rev-vdW-DF2 run on the reaction Ru(acac)(CO)2* → Ru(CO)2* + acac* on Ru(0001), acac: acetylacetonate finished: length of the breaking Ru-O bond in the transition state = 2.59 Å, absolute value of the transition-state imaginary frequency, frozen slab = 132 cm⁻¹, net Bader charge of the adsorbate at the transition state = -1.02 e, E_ZPE(TS) − E_ZPE(IS) = -0.09 eV